Simulation summary

[r2SCAN+rVV10//rev-vdW-DF2] reaction of adsorbed SiCl with adsorbed H to form adsorbed HCl and adsorbed Si on rhodium (111) (remark: not checked against measurements; the slab's lower magnetic state isn't used): reaction energy with each species adsorbed separately = 1.72 eV
[r2SCAN+rVV10] Sn_4 cluster on α-cristobalite SiO2(101) with 4.9 single silanols per nm², putative global minimum, unreacted with the surface (remark: this method missed its lab check; may include a change of the surface itself): energy required to detach a single atom from the cluster onto the bare surface as an isolated adatom = 3.08 eV
[DFT-r2SCAN] Ru-Al compound RuAl (space group Pm-3m, cubic), free-standing (110) nanofilm (thickness 0.63 nm), 3-atomic-layer slab, ordered H adsorption on the top side at a coverage of 7.9 × 10¹⁴ atoms/cm² (remark: not checked against measurements; magnetic here, unlike the bulk, perhaps spuriously): hydrogen adsorption energy ΔE_ads per adatom (referenced to ½ H2, negative if favorable, without zero-point correction) = -0.79 eV
[r2SCAN+rVV10] rutile-based superlattice of TiO2 and HfO2 layered parallel to the (100) plane, stacking: 3/3 cation planes, applied stress: none, space group: P2 (remark: not checked against measurements): effective coordination number of Hf = 6, maximum displacement d_max of Hf from its ideal site = 0.15 Å, maximum displacement d_max of O from its ideal site = 0.19 Å
[ωB97X-D3(BJ)] gaseous Mo(Me-amd)2, name: bis(N,N'-dimethylacetamidinato)molybdenum: Hirshfeld charge of the molybdenum atom = 0.44 e, Hirshfeld charge on each N,N'-dimethylacetamidinato ligand = -0.22 e, unpaired spin population on molybdenum from Hirshfeld analysis = 3.56, Hirshfeld spin population on each N,N'-dimethylacetamidinato ligand = 0.22
[PBE0-D3(BJ)//ωB97X-D3(BJ)] gas-phase EI fragmentation NSi2H6 + e⁻ → [SiH3NSiH2]⁺ + H + 2e⁻, parent molecule: disilylaminyl radical (remark: not checked against measurements): reaction threshold energy from thermochemistry at 0 K = 10.49 eV
[DFT-r2SCAN] amorphous In-Zn-O with In:Zn = 2:1, In atom (bonded to 5 O and 1 H; to 5 O without the defect; 2.08 Å from the defect) at an O vacancy holding one H (charge +1; as H on metal; the missing O was bonded to 3 In and 1 Zn; nearest metals Zn at 1.8 Å, In at 2.1 Å, In at 2.3 Å, In at 2.6 Å and In at 3.4 Å) (remark: such values missed their lab check, which had only other elements; a learned potential made the glass): QCC C_Q for In-115 = 198 MHz, quadrupolar asymmetry = 0.49
[transition-state theory on r2SCAN+rVV10] adsorbate-free In0.25Ga0.75N(10-10), reaction NH3(g) → NH2* + H* (dissociative adsorption; NH2 goes to the Ga atom and H to the N atom) at two bonded surface atoms (bare Ga and bare N), in-plane supercell area 1.39 nm² (remark: this method missed its lab check on barriers; one random arrangement of the alloy): log10 of the rate coefficient in s⁻¹ for crossing the barrier out of the adsorbed state at 700 °C = 9.3, log10 of the rate coefficient in s⁻¹ for crossing the barrier out of the adsorbed state at 900 °C = 10.0, log10 of the rate coefficient in s⁻¹ for crossing the barrier out of the adsorbed state at 1100 °C = 10.5
[r2SCAN-D4/SMD//B3LYP-D4] reaction of HF(aq) with the low-k SiOCH model cluster Si(OSiH3)(OH)2-CH3 that cleaves the Si–C bond, 3 additional explicit water molecules, 1 M etchant, associative mechanism (remark: this method missed its lab check): G(reactant complex) − G(separated reactants) at 25 °C = 12.7 kJ/mol, relative Gibbs free energy of TS1 (Si-F bond forming and 4 H transfers, 25 °C, separated reactants set to zero) = 109.0 kJ/mol, ΔGIM relative to the sum of the isolated reactants (adduct intermediate, T = 25 °C) = 44.3 kJ/mol, ΔG‡ of TS2 for Si–C cleavage with 3 H transfers at 25 °C, measured from the separated reactants = 146.2 kJ/mol, Gibbs free energy change from the separated reactants to the product complex at 25 °C = -99.0 kJ/mol
[ωB97M-V/SMD//B3LYP-D4] wet-etch step in which aqueous NH2O⁻ breaks the Si-O bond of the SiO2 cluster model Si(OSiH3)2F-OSiH3, 3 additional explicit water molecules, 1 M etchant, associative mechanism (remark: this method missed its lab check): reactant complex (RC) electronic energy relative to infinitely separated reactants = -50.7 kJ/mol, electronic energy ΔE of transition state 1 (hydrogen transfer and Si–O bond formation) referenced to the free reactants = -29.1 kJ/mol, electronic energy of intermediate 1 (adduct) referenced to the infinitely separated reactants = -118.9 kJ/mol, Eel(TS2, Si–O forming) − Eel(separated reactants) = -73.3 kJ/mol, electronic energy of the adduct intermediate IM2 with respect to the separated reactants = -102.9 kJ/mol, electronic energy of the silicon–oxygen bond cleavage transition state (TS3) referenced to the infinitely separated reactants = -60.6 kJ/mol
[r2SCAN-D4//ωB97X-D3(BJ)] gas-phase EI fragmentation GeH3Br + e⁻ → [GeH3]⁺ + Br + 2e⁻ (remark: not checked against measurements): reaction threshold energy from thermochemistry at 0 K = 11.63 eV
[ωB97X-D3(BJ)] gas-phase ligand exchange Pt(acac)2 + BH3 → PtH(acac) + BH2OC(CH3)(CHC(CH3)(O)), acac: acetylacetonate: interatomic distance R(B-O) of the newly created bond in the second product = 1.53 Å, Mayer bond order between the newly bonded B and O atoms in the second product = 1.58, Hirshfeld charge on B in the second product = 0.06 e
[r2SCAN+rVV10] vacancy-compensated Lu-doped HfO2 (monoclinic, P21/c) with 12.5% Lu on cation sites and 3.12% vacancies on O sites, fully relaxed, single Hf28Lu4O62 SQS: Born effective charge Z* of Lu (average) = 3.79 e, Born effective charge Z* of Hf (average) = 5.06 e, Born effective charge Z* of O (average) = -2.53 e
[r2SCAN+rVV10] pristine NiSi(010) in the Pnma setting with b as the smallest lattice parameter, surface Si atom (bonded to 4 Ni and Si, and to O of the adsorbate; 0.1 Å above the adsorbate-free surface's top heavy atom) beside reacted SOCl2 (split into OS (on Ni and Si) and 2 × Cl (on Si)), surface coverage 0.89 nm⁻² (remark: the thin slab distorts; the surface is metastable, as it has a lower form; other products may be lower): Si-Ni bond length (min) = 2.27 Å, maximum Si–Ni bond length = 2.45 Å, Si–Si bond length = 2.53 Å, interatomic distance of the Si-O bond (substrate to adsorbate) = 1.69 Å
[r2SCAN+rVV10] bare bixbyite In2O3(111), top In atom (originally bonded to 5 O) carrying 3 OCH3 (the surface has 3 H on its O atoms), 1.78 nm² cell (remark: a state may be metastable): In Bader charge = 1.94 e, Q_Bader(ligands, total) = -2.01 e, Δz of the In atom (positive outward) = 0.14 Å, length of the shortest bond between In and a surface atom = 2.14 Å, number of bonds still linking the In atom to the surface = 3
[DFT-HSE06] 4H-SiC (space group P63mc, hexagonal), complex formed by F at an interstitial site and an O-for-C substitution, 4H polytype, charge 0, spin 1/2, on the quasi-cubic site of C, about Cs symmetry, nucleus: O with 2 Si at 1.63 Å, part of the defect, 2.94 Å from the atom with the most spin: smallest-magnitude principal value of the ¹⁷O hyperfine tensor = -28.4 MHz, ¹⁷O HFC principal value Aii (second largest in magnitude) = -28.5 MHz, oxygen-17 hyperfine interaction tensor eigenvalue farthest from zero = -29.8 MHz, core correction A1c to the ¹⁷O Fermi-contact hyperfine coupling = -0.55 MHz